Calculated properties

When Hf4Pt2AlGa (Pmmm) (2/2 superlattice) is calculated with r²SCAN, the average distance d_avg from Al to the 12 nearest atoms is 2.948 angstrom.